[HSE] Ag2YGaGeO6 [No. 5]: lattice constant a = 5.351 Å, lattice constant b = 9.333 Å, lattice constant c = 6.355 Å, density = 5.771 g/cm³, mean distance to the nearest neighbour = 1.984 Å, β of the conventional cell = 100.1 °